1. H_i in amorphous Ga2O3, 180-atom supercell, sample 8: HSE06 (relaxed in HSE06) + transition-state theory with r2SCAN prefactors (remark: a learned potential made the glass; the activation energy is too high, to judge by measurements) log D (base 10, D in cm²/s) for the +1 charge state at 100 °C -19.1, log D (base 10, D in cm²/s) for the +1 charge state at 200 °C -15.5, log D (base 10, D in cm²/s) for the +1 charge state at 300 °C -13.1, log D (base 10, D in cm²/s) for the +1 charge state at 400 °C -11.4
2. amorphous Al2O3 on amorphous InGaZnO4, Al atom (bonded to 3 O at 1.75 to 1.79 Å and 1 N at 1.85 Å; bonded to the added N; 3.7 Å into the amorphous Al2O3 from the interface) at an O vacancy with added N (charge -1; 2.6 Å into the amorphous Al2O3 from the interface) in a stack: HSE (remark: one small model of the interface; includes a wider rearrangement of the stack) ground-state Al partial charge from intrinsic atomic orbitals 1.27 e
3. SiH3(NMe2) adsorbed on fluorinated wurtzite ZnO(10-10), with 11.9 F per nm², molecular adsorption, coverage 0.75 nm⁻²: r2SCAN+rVV10 (remark: not checked against measurements; the surface is metastable, as it has a lower form; at best metastable, as a reacted form is lower in r2SCAN+rVV10; a bond of the surface opens) E_ad (negative values indicate attraction to the surface) -1.34 eV
4. gaseous Ni(EtCp)2⁺, doublet, cation of: bis(ethylcyclopentadienyl)nickel: ωB97X-D3(BJ) q_Hirshfeld(Ni) 0.23 e, least positive Hirshfeld charge on one ethylcyclopentadienyl ligand 0.38 e, most positive Hirshfeld charge on one ethylcyclopentadienyl ligand 0.39 e, unpaired spin population on nickel from Hirshfeld analysis 0.68, Hirshfeld spin population on each ethylcyclopentadienyl ligand 0.16
5. hexagonal zirconium in P63/mmc, hexagonal, vacancy-assisted nickel migration, occupying the Zr lattice site, associated with a missing Zr atom: r²SCAN magnetic moment of Ni in the lowest-energy state 0.07 μ_B, defect-induced volume change upon relaxation, lowest-energy state -23.1 Å³, nearest nickel-zirconium separation in the lowest-energy state 2.73 Å
6. amorphous InGaZnO4 surface with an OH density of 6.9 nm⁻², reaction O-SiHCl2* + H2O → O-SiHCl(OH)* + HCl (co-reactant's ligand exchange; following O-H* + SiHCl3 → O-SiHCl2* + HCl; the grafted Si is bonded to one O of the surface), 1.16 nm² supercell: r2SCAN+rVV10 (remark: not checked against measurements; one patch of a glass that a learned potential made) binding energy before reaction (negative if bound) -0.80 eV, net reaction energy including product desorption, from separated reactants to separated products -0.20 eV, energy change from the separated reactants to the separated products, at the energetically preferred site found -0.38 eV, energy of the adsorbed products relative to the separated reactants, before desorption -0.28 eV, desorption energy E_des (gaseous product) 0.09 eV
7. orthorhombic titanium monosilicide in Pnma, orthorhombic, silicon atoms randomly occupying titanium lattice sites, 6.2 defects per 100 lattice sites, i.e. 12% of the Ti sublattice: r2SCAN on PBEsol geometries (remark: many defects may have changed form on relaxing) approximate percentage of the projected density of states at E_F on Ti atoms 88 %, approximate percentage of the projected density of states at E_F on Si atoms 12 %
8. a-SiO2 (4.1 OH/nm²), band of the umbrella of CH3 bonded to N (2 modes per cell) at the reacting site after the step O-H* + O-Hf(NEtMe)3* → (O)2Hf(NEtMe)2* + HNEtMe (earlier: Hf(NEtMe)4 binds at O-H and loses NEtMe as HNEtMe), 1.5 nm² surface cell: rev-vdW-DF2 (remark: not checked against measurements; one small patch, and a learned potential made the glass; the product may have lower forms) absolute IR intensity A per cell (E-field perpendicular to the surface) 4.7 km/mol
9. the aqueous oxidation of the Si-H bond of Si(SiH3)(SnH3)(OH)-H (a cluster model of SiGeSn) by peracetic acid, 3 further explicit waters, etchant at 1 mol/L, an alternative to the lowest path found, one-step oxidation: ωB97M-V/C-PCM//B3LYP-D4 (remark: this method missed its lab check; probably too high, as this functional overestimates saddles with a long O-O bond) activation free energy at 25 °C (largest rise from the reactants or any earlier minimum) 138.7 kJ/mol
10. Si(111) with an overlayer of SiO2 (model 2), Si atom (bonded to 1 O at 1.66 Å and 3 Si at 2.35 to 2.38 Å; 0.9 Å into the Si from the interface) in a stack: r2SCAN ΔSCF on HSE06 geometries (remark: atoms' shifts narrowly missed their lab check; one small model of the interface; the frozen core made Si's shifts 12% too large in test molecules) ΔBE(Si 2p) vs. the mean in the Si interior 0.95 eV
11. Si dangling bond with two C back-bonds and one N back-bond near the nitridated SiO2/4H-SiC(11-20) interface, 0.6 Å into the 4H-SiC from interface 2, total charge 0, reaction: Si-H → H in one of that atom's back bonds: r²SCAN (remark: one path at one site in one model; the same calculation in HSE06 missed its lab check) forward energy barrier 3.08 eV, backward barrier 0.38 eV, energy of the final state relative to the initial state 2.70 eV
12. gaseous PMe2(iPr), name: isopropyldimethylphosphine: PBE0-D3(BJ)//ωB97X-D3(BJ) (remark: not checked against measurements) IE_ad 7.41 eV
13. R-type BN bilayer whose stacking order changes from Ab Bc to Ab Ca as one layer slides over the other, strain: -4% biaxial, stacking order: bottom → top, anions: uppercase: r2SCAN+rVV10 (remark: not checked against measurements) shear domain wall energy (Frenkel-Kontorova model) 0.729 eV/nm, γ_DW (tensile, Frenkel-Kontorova) 1.249 eV/nm, tensile soliton width (Frenkel-Kontorova model) 12.32 nm
14. HfSiO4 in I41/amd, B on Si's site, charge +1, spin 1, about C2v symmetry, nucleus: Hf with 8 O at 2.07 to 2.46 Å, 2.46 Å from the atom with the most spin: r2SCAN on HSE06 geometries (remark: a lower, rearranged state exists) Voronoi atomic spin population ρ -0.015 electrons
15. reaction Co(CO)(NO)(PH3)(g) + e⁻ → Co(CO)(PH3)⁺(g) + NO⁻(g) + e⁻: B2GP-PLYP-D3(BJ)//ωB97X-D3(BJ) (remark: not checked against measurements) thermodynamic threshold energy at 0 K 7.56 eV
16. bare CoSi2(111), ending in a Si-Co-Si trilayer, reaction MoO2Cl2 → MoO2Cl* + Cl*, 1.10 nm² cell: RPBE//r2SCAN+rVV10 (remark: r2SCAN+rVV10 missed its lab check on barriers; a higher saddle may lie on the way; other bonds change too; the adsorbed molecule has a nearly broken bond) activation energy from the adsorbed state 0.19 eV